First-principles data

titanium disilicide [No. 63], phosphorus at an interstitial site (Pᵢ), preferred site, P chemical potential from P2(g) | r2SCAN+rVV10 on rescaled r2SCAN geometries (remark: not checked against measurements; the lowest interstitial has a host atom off its site, which may take a high barrier to reach; in the undisturbed crystal it would dissolve less, bind to vacancies more strongly and perhaps move faster) | solution energy (without zero-point energy) 3.35 eV | solution energy (with zero-point energy from r2SCAN) 3.38 eV